Simulation summary

Formula  Symmetry  System  Functional  Remark  Result
Nb3Se4(0001) surface  P6_3/m  5.1 Å film  MS0  doubtful: it includes the strain energy of another functional's geometry  γ_surf 0.9 J/m²
NiAs-type PtSn  P6_3/mmc  tin-site bismuth (Bi_Sn), 1 in 16  PBEsol  -  density of electronic states g(E) within roughly 0.4 eV on either side of the Fermi level 0.388 states/eV per atom
CrRh4  I4/m  -  PBEsol  -  lowest zone-centre optic mode frequency (negative when imaginary) 164.6 cm-1
Mg2Sn2GeO8  C2/m  (100) surface, 5.0 Å film  HISS  -  electron affinity χ 3.4 eV
SrSnS3  R-3  (11-20) surface, 13.6 Å film  MS0  -  ionization potential (IP) 6.1 eV
Nb5Co  Cmmm  (100) surface, 9.1 Å film  PBEsol  -  vacuum work function 4.5 eV
inverse perovskite Ba3SiO(001) surface  -  14.8 Å film  HISS  -  electron affinity χ 1.3 eV
Ba2MgAl2As4  C2/m  -  PBEsol  without LO-TO splitting  maximum zone-center phonon frequency (no LO-TO splitting) 380 cm-1
Mn2SnF6  P-31m  neutral manganese vacancy (V_Mn), 27-atom cell  r2SCAN+rVV10  -  net spin magnetisation per cell 25 Bohr magnetons; maximum local spin moment 4.346 Bohr magnetons
Hf2Pt4Se8Te3S  P1  -  rev-vdW-DF2  -  density of electronic states g(E) within roughly 0.4 eV on either side of the Fermi level 0.284 states/eV per atom
Ba4Sr3Ca2  C2/m  -  r²SCAN  -  V/N 56 Å³ per atom
WAg  Cmme  (100) surface, 6.3 Å film  HSE06  -  vacuum work function 4.0 eV
VMo4Ge3  C2/c  neutral Mo-on-V antisite, 32-atom cell, from the pure elements  PET-MAD-S 1.6 (machine-learned potential)  -  formation energy 0.6 eV
Ti2TaGe  P4/mmm  (110) surface, 7.0 Å film  HSE06  -  calculated VBM–CBM gap 0.0 eV
YScCu  I4mm  neutral yttrium on the scandium site (Y_Sc), 27-atom cell  r²SCAN  -  density of electronic states g(E) within roughly 0.4 eV on either side of the Fermi level 1.042 states/eV per atom
Zr2PS2  R-3m  -  BEEF-vdW  -  ΔH_f -1.5 eV per atom
D022 TaAl3  I4/mmm  Mg substituting for Al (site 1 of 2), 1 in 27  BEEF-vdW  -  substitutional energy 0.8 eV
Ni7Sn  P-6m2  neutral nickel vacancy (V_Ni) (site 3 of 3), 24-atom cell, Ni-rich  PBEsol  -  formation energy 1.1 eV
Cr4AgZnTe5Se3  Cm  -  PET-OMat-S (machine-learned potential)  -  ΔH_f -0.3 eV per atom
Ba3Pd7In2  -  (100) slab, about 14 Å thick (on the ordered crystal's own axes), with Mg for the outermost In  PBEsol  doubtful: a label or description may not fit the structure that was computed  average nearest-neighbour interatomic distance 2.816 Å; thickness between the outermost atoms 12.84 Å; distance from a substituent to the closest unsubstituted atom of the slab 2.669 Å
Ti2VO6  Pnnm  -  HSE12s  -  calculated VBM–CBM gap 3.4 eV
Mg5Y(101) surface  P4/mmm  6.7 Å film  LDA  doubtful  density of electronic states g(E) within roughly 0.2 eV on either side of the Fermi level 0.921 states/eV per atom
ordered In0.6Ga0.4P(100) surface  I-4m2  6.0 Å film  v2-sregTM  -  ionization potential (IP) 5.3 eV
Fe2Co2Al7  C2/m  (100) surface, 8.9 Å film  MVS  doubtful  spin polarisation of the electronic states near the Fermi level -47.72 %